Computed values

compound & symmetry & case & theory & remark & electron effective mass m* [m_e] \\
\hline
orthorhombic ordered SrS₀.₂Se₀.₈ & No. 71 & - & MGGAC & doubtful & 0.40 \\
hexagonal ZnCsP & No. 187 & - & PBEsol & - & 0.17 \\
tetragonal germanium diselenide (GeSe₂) & No. 122 & +1.6% biaxial strain in the (001) plane & rVV10 & doubtful: it relaxed to a cell whose proportions differ from the given one's by over 8% & 0.52 \\
monoclinic Ga₂LaAg₃O₆ & No. 12 & +2% uniaxial strain along [100] & PBEsol & - & 0.40 \\
monoclinic Si₂HCl₅ & No. 14 & - & rVV10 & doubtful & 1.99 \\
CS2 & R-3c & at 1 GPa & r2SCAN+D3(BJ) & - & 1.80 \\
tetragonal Na₂H₄InO₄Cl & No. 129 & - & PBEsol & - & 0.46 \\
monoclinic Sr₄Ba₂N₃H₃ & No. 12 & +0.5% biaxial strain in the (010) plane & r²SCAN & - & 0.59 \\